PBEsol on HSE06 geometries run on monoclinic hafnium(IV) oxide, complex of a Zr-for-Hf substitution and a N-for-O substitution, charge +2, spin 1/2, on the O site with 3 Hf at a mean 2.08 Å, about C1 symmetry, nucleus: Hf with 6 O at 2.05 to 2.23 Å and 1 N at 2.24 Å, 2.24 Å from the atom with the most spin (remark: the isotropic part lacks core polarization) finished: Hf-177 isotropic HFCC = -12.4 MHz, dipolar ¹⁷⁷Hf hyperfine coupling constant T (A∥ = a_iso + 2T) = -0.60 MHz
HSE06 run on HfSiO4 in I41/amd, Ni on Hf's site, charge 0, spin 1, about C1 symmetry, nucleus: Hf with 8 O at 2.08 to 2.29 Å, 3.28 Å from the atom with the most spin (remark: hardly checked against measurements for such a metal; the isotropic part lacks core polarization) finished: Hf-177 isotropic HFCC = -1.49 MHz, dipolar ¹⁷⁷Hf hyperfine coupling constant T (A∥ = a_iso + 2T) = 0.08 MHz
DD-PBE0 on HSE06 geometries run on ordered Hf0.5Zr0.5O2 in Pc, W-for-Hf substitution, polar orthorhombic phase, Hf and Zr in alternate (001) planes, charge -1, spin 3/2, about C1 symmetry, nucleus: Hf with 7 O at 2.04 to 2.24 Å, 3.42 Å from the atom with the most spin (remark: hardly checked against measurements for such a metal; the isotropic part lacks core polarization) finished: Hf-177 isotropic HFCC = 4.42 MHz, dipolar ¹⁷⁷Hf hyperfine coupling constant T (A∥ = a_iso + 2T) = 0.19 MHz